Li4TeO5 in P-1, No. 2, (010) surface
functional: r2SCAN
ionization energy: 6.1 eV

La2GaAlO6 in R-3, No. 148, (10-14) surface
functional: r2SCAN
ionization energy: 6.4 eV

copper germanate in P21/c, No. 14, (100) surface
functional: r2SCAN+U
ionization energy: 7.3 eV

AuGaS2 in Ibam, No. 72, (010) surface
functional: r2SCAN+rVV10
ionization energy: 5.2 eV

sarcopside-type nickel(II) phosphate in P21/c, No. 14, (100) surface
functional: r2SCAN+U
ionization energy: 8.1 eV

LiBa2BiTe in P63/mmc, No. 194, (10-10) surface
functional: r2SCAN+rVV10
ionization energy: 3.5 eV

GaAlO3 in P21/c, No. 14, (10-1) surface
functional: r2SCAN
ionization energy: 6.8 eV

KB3SeO7 in P21/c, No. 14, (010) surface
functional: r2SCAN
ionization energy: 6.7 eV

SiSeS in P21/c, No. 14, (100) surface
functional: r2SCAN+rVV10
ionization energy: 6.5 eV

BeSiAs2 in Pmc21, No. 26, (010) surface
functional: r2SCAN
ionization energy: 5.2 eV

radium nitrate in R-3m, No. 166, (0001) surface
functional: r2SCAN+rVV10
ionization energy: 7.2 eV

AlRuO4 in P21/c, No. 14, (11-1) surface
functional: r2SCAN
ionization energy: 6.9 eV

SrCuGaTeO6 in P-1, (001) surface
functional: r2SCAN+U
ionization energy: 5.4 eV

Al2S3 in P31c, (10-10) surface
functional: r2SCAN+rVV10
ionization energy: 6.5 eV

wurtzite magnesium selenide in P63mc, No. 186, (10-10) surface
functional: r2SCAN+rVV10
ionization energy: 6.4 eV

RbAcSiO4 in Pnma, No. 62, (210) surface
functional: r2SCAN
ionization energy: 5.6 eV